Simulation summary

Task: estimate the r²SCAN result for TmIrGe (Pnma).
Answer: shear modulus G 74.8 GPa, tensile modulus 193 GPa, Poisson's ratio (μ) 0.29, ρ 13.3 g/cc, bulk modulus B 153 GPa and universal anisotropy index A^U 0.29

Task: estimate the r²SCAN result for Ca3Mg8Zn3 (Immm).
Answer: mean Bader charge on calcium atoms 1.28 e, mean Bader charge on magnesium atoms 0.31 e and mean Bader charge on zinc atoms -2.11 e

Q: What does r²SCAN give for SrAu2(SO4)4 (C2/m)?
A: The elastic tensor component C46 is 6.1 GPa.

Q: What does r2SCAN+rVV10 give for TlAgThCl6 (P-31c)?
A: The ΔH_f is -1.81 eV atom⁻¹.

Q: What does r²SCAN give for Ca2Ga3Ge (Cm)?
A: The main component V_zz of the EFG tensor at Ge is 5.39 ×10²¹ V/m², the Ge-site field-gradient asymmetry parameter is 0.62, the size of the Ge NMR quadrupolar coupling C_Q is 25.5 MHz and the highest ν_NQR(Ge) is 4.12 MHz.

Task: estimate the r²SCAN result for Rh2PdZn9 (P4/mmm).
Answer: per-atom electron population of the occupied Rh(4d) states 8.9, DOS-weighted average of E − E_F over occupied Rh 4d states -2.55 eV, per-atom electron population of the occupied Pd(4d) states 9.6, DOS-weighted average of E − E_F over occupied Pd 4d states -3.53 eV, per-atom electron population of the occupied Zn(3d) states 10 and DOS-weighted average of E − E_F over occupied Zn 3d states -7.75 eV

Task: estimate the r²SCAN result for Er2ReC2 (Pnma) (remark: 4f levels left out).
Answer: calculated energy gap 0.00 eV

Task: estimate the r²SCAN result for Ni5Ir3 (P4/mmm).
Answer: density of electronic states at ε_F 1.21 per eV per atom